With r2SCAN + Landauer transport, we obtain for the fcc Al Σ3(112)[1-10] symmetric tilt GB with F solute (replacing Al, 1.28 solute atoms per nm²) (remark: this method missed its lab check on pure metals' clean boundaries; may not be converged) a Δγ_GB (specific resistance change from the clean GB) of 0.077 fΩ m², a specific resistance of 0.416 fΩ m², a mean reflection coefficient for electrons of 37.1 % and a G/A (Landauer) of 0.8916 ×10¹⁵ S/m². With rev-vdW-DF2, we obtain for an antiparallel MgBr2/ZrSe2 heterobilayer (MgBr2 on top) in AbC CbA stacking (stacking order: bottom → top, anions: uppercase, in-plane lattices: strained to match) (remark: not checked against measurements) a potential step (top vacuum minus bottom vacuum) of 133.0 mV. Calculations on a freestanding (101)-oriented Hf0.5Zr0.5O2 thin film 8 cation layers thick, cut from the ferroelectric orthorhombic Pca2_1 phase (3 HF adsorbed for every 37 Å² of each face, alternately stacked Hf and Zr planes, polar direction parallel to c) with r2SCAN+rVV10 (remark: not checked against measurements; it may have no barrier to the lower form; only metastable) yield a cation sublattice layer spacing L7–L8 (L1 at the positive face of the polarization P) of 1.835 Å. Calculations on a V_O–F complex near the a-Al2O3/β-Ga2O3(-201) interface (within non-crystalline Al2O3, 3.1 Å from interface no. 1) with HISS (remark: one site in one model; a lower structure may be missing; not checked against measurements) yield a passivation reaction energy (negative if exothermic) exchanging atoms with F2 molecules (Fermi level at mid-gap of β-Ga2O3) of -3.54 eV and a passivation reaction energy (negative if exothermic) from HF, releasing 1/2 H2 (Fermi level at mid-gap of β-Ga2O3) of -0.50 eV. With RPBE//r2SCAN+rVV10, we obtain for Cl/GaAs(110) with 13.3 Cl atoms nm⁻² adsorbed on the originally clean surface (1.35 nm² surface cell) (remark: a rebuilt layer, which a real surface needn't reach; r2SCAN+rVV10 missed its lab check on level shifts) a vacuum potential energy step change from the unmodified surface, relative to the deep-slab potential of 1.48 eV. Calculations on a Zn atom (bonded to 5 O at 2.01 to 2.18 Å) in Ga-Zn-O in the amorphous phase (Ga:Zn at. ratio 1:5) (quenched structure 4, no defects) with HSE06 on r2SCAN geometries (remark: such values missed their lab check; a learned potential made the glass) yield an electric quadrupole interaction constant C_Q(⁶⁷Zn) of 14.8 MHz. Calculations on a Cd–H defect pair (Cd_Ga–H_i) in zinc-blende gallium(III) phosphide (charge -1, spin 1/2, about C3v symmetry, nucleus: Ga with 4 P at 2.36 to 2.37 Å, 2.97 Å from the atom with the most spin, mean of 3 alike) with PBEsol on HSE06 geometries (remark: this charge is never the stable one) yield a spin density integrated over the atom's Voronoi cell of 0.007 electrons. With RPBE//rev-vdW-DF2, we obtain for SiH2CH3 adsorbed on Si-terminated MnP-type RhSi(011) (axes b < a < c) precovered with 12.6 Si per nm² (1.58 nm² cell) (remark: the same calculation in rev-vdW-DF2 missed its lab check on clean surfaces; the search may have missed a lower arrangement of the layer) a formation energy referenced to gas-phase CH4, SiH4 and H2 of 0.04 eV and a change in adsorption energy relative to the clean surface (positive = weaker binding) of 0.28 eV.